compound  method  remark  result
amorphous zinc silicon tungsten oxide (Si/(Zn+Si+W) = 0.29, W/(Zn+Si+W) = 0.2)  r2SCAN+rVV10  a learned potential made the glass  density 4.710 g cm⁻³; elastic modulus 54.3 GPa; mean cation coordination number 4.32; avg. bond length 1.847 Å; per-atom formation energy -2.21 eV atom⁻¹
a-Te-As-Ge-Ga-Se (27 at.% As, 18 at.% Ge, 11 at.% Ga and 7.9 at.% Se, balance Te)  a learned potential  -  density 5.069 g cm⁻³; number density 32.73 atoms/nm³; average number of nearest neighbors per atom 2.98
a-SiYAlON (20.7 at.% Si, 12.2 at.% Y, 7.7 at.% Al, 35.6 at.% O and 23.8 at.% N)  r2SCAN+rVV10  a learned potential made the glass  density 3.720 g cm⁻³; elastic modulus 133 GPa; mean cation coordination number 4.75; avg. bond length 1.975 Å; per-atom formation energy -2.50 eV atom⁻¹
amorphous Ti60Bi40 oxide  r2SCAN+rVV10  a learned potential made the glass  density 6.184 g cm⁻³; elastic modulus 84.4 GPa; mean cation coordination number 5.68; avg. bond length 2.107 Å; per-atom formation energy -2.62 eV atom⁻¹
amorphous Ti74Nb20Bi6 oxide  r2SCAN+rVV10  a learned potential made the glass  density 4.397 g cm⁻³; elastic modulus 110 GPa; mean cation coordination number 5.74; avg. bond length 1.981 Å; per-atom formation energy -3.10 eV atom⁻¹
amorphous Fe7Co2Zr alloy  r2SCAN  a learned potential made the glass  density 7.751 g cm⁻³; average number of nearest neighbors per atom 12.7; avg. bond length 2.644 Å; per-atom formation energy 0.0419 eV atom⁻¹
amorphous hafnium tantalum silicon zirconium oxide (Ta/(Hf+Ta+Si+Zr) = 0.29, Si/(Hf+Ta+Si+Zr) = 0.16, Zr/(Hf+Ta+Si+Zr) = 0.15)  r2SCAN+rVV10  a learned potential made the glass  density 7.278 g cm⁻³; elastic modulus 115 GPa; mean cation coordination number 5.85; avg. bond length 2.018 Å; per-atom formation energy -3.36 eV atom⁻¹
a-Te-Se-Sb (36 at.% Se and 5 at.% Sb, balance Te)  r2SCAN+rVV10  a learned potential made the glass  density 5.354 g cm⁻³; elastic modulus 17.6 GPa; average number of nearest neighbors per atom 2.23; avg. bond length 2.693 Å; per-atom formation energy 0.0838 eV atom⁻¹
amorphous Co-B-Mo alloy (11 at.% B and 11 at.% Mo, balance Co)  r2SCAN  a learned potential made the glass  density 8.860 g cm⁻³; average number of nearest neighbors per atom 12.4; avg. bond length 2.488 Å; per-atom formation energy 0.124 eV atom⁻¹
amorphous silicon zirconium oxide (Si0.75Zr0.25O2)  r2SCAN+rVV10  a learned potential made the glass  density 2.846 g cm⁻³; elastic modulus 66.8 GPa; mean cation coordination number 4.34; avg. bond length 1.750 Å; per-atom formation energy -3.10 eV atom⁻¹
amorphous Fe65Nb20B15  r2SCAN  a learned potential made the glass  density 7.729 g cm⁻³; average number of nearest neighbors per atom 12.1; avg. bond length 2.580 Å; per-atom formation energy 0.0646 eV atom⁻¹
a-Se-Te-As (30 at.% Te and 5 at.% As, balance Se)  r2SCAN+rVV10  a learned potential made the glass  density 4.806 g cm⁻³; elastic modulus 15.5 GPa; average number of nearest neighbors per atom 2.14; avg. bond length 2.521 Å; per-atom formation energy 0.0840 eV atom⁻¹
amorphous Al51Si49 oxynitride with 43% N  r2SCAN+rVV10  a learned potential made the glass  density 2.917 g cm⁻³; elastic modulus 175 GPa; mean cation coordination number 4.19; avg. bond length 1.774 Å; per-atom formation energy -2.20 eV atom⁻¹
amorphous hafnium aluminum magnesium oxide (Al/(Hf+Al+Mg) = 0.23, Mg/(Hf+Al+Mg) = 0.2)  r2SCAN+rVV10  a learned potential made the glass  density 7.309 g cm⁻³; elastic modulus 154 GPa; mean cation coordination number 5.74; avg. bond length 2.040 Å; per-atom formation energy -3.50 eV atom⁻¹
amorphous Ge8Se50Te42  r2SCAN+rVV10  a learned potential made the glass  density 5.002 g cm⁻³; elastic modulus 16.6 GPa; average number of nearest neighbors per atom 2.29; avg. bond length 2.573 Å; per-atom formation energy 0.0312 eV atom⁻¹
a-Te-Se-As (26 at.% Se and 25 at.% As, balance Te)  r2SCAN+rVV10  a learned potential made the glass  density 5.167 g cm⁻³; elastic modulus 17.3 GPa; average number of nearest neighbors per atom 2.34; avg. bond length 2.615 Å; per-atom formation energy 0.0673 eV atom⁻¹
amorphous silicon boron sodium oxide (B/(Si+B+Na) = 0.34, Na/(Si+B+Na) = 0.25)  r2SCAN+rVV10  a learned potential made the glass  density 2.269 g cm⁻³; elastic modulus 46.4 GPa; mean cation coordination number 4.04; avg. bond length 1.816 Å; per-atom formation energy -2.70 eV atom⁻¹
amorphous Ga25Ge10Se65  r2SCAN+rVV10  a learned potential made the glass  density 4.586 g cm⁻³; elastic modulus 27.3 GPa; average number of nearest neighbors per atom 2.94; avg. bond length 2.413 Å; per-atom formation energy -0.417 eV atom⁻¹
amorphous Co-Fe-Ta-Zr alloy (38 at.% Fe, 11 at.% Ta and 7 at.% Zr, balance Co)  r2SCAN  a learned potential made the glass  density 9.490 g cm⁻³; average number of nearest neighbors per atom 12.6; avg. bond length 2.638 Å; per-atom formation energy 0.0363 eV atom⁻¹
amorphous Zr57Si34La9 oxide  r2SCAN+rVV10  a learned potential made the glass  density 4.424 g cm⁻³; elastic modulus 97.9 GPa; mean cation coordination number 5.50; avg. bond length 2.044 Å; per-atom formation energy -3.41 eV atom⁻¹
a-SiBON (28.8 at.% Si, 9.1 at.% B, 43.4 at.% O and 18.6 at.% N)  r2SCAN+rVV10  a learned potential made the glass  density 2.412 g cm⁻³; elastic modulus 95.1 GPa; mean cation coordination number 3.73; avg. bond length 1.618 Å; per-atom formation energy -2.21 eV atom⁻¹
amorphous Fe-B-Co-Ni alloy (10 at.% B, 10 at.% Co and 5 at.% Ni, balance Fe)  r2SCAN  a learned potential made the glass  density 7.661 g cm⁻³; average number of nearest neighbors per atom 12.4; avg. bond length 2.526 Å; per-atom formation energy 0.0695 eV atom⁻¹
amorphous Si69Mg31 oxynitride with 50% N  r2SCAN+rVV10  a learned potential made the glass  density 2.840 g cm⁻³; elastic modulus 154 GPa; mean cation coordination number 4.25; avg. bond length 1.834 Å; per-atom formation energy -2.00 eV atom⁻¹
a-SiAlON (24.4 at.% Si, 15.6 at.% Al, 36 at.% O and 24 at.% N)  r2SCAN+rVV10  a learned potential made the glass  density 2.876 g cm⁻³; elastic modulus 162 GPa; mean cation coordination number 4.09; avg. bond length 1.744 Å; per-atom formation energy -2.22 eV atom⁻¹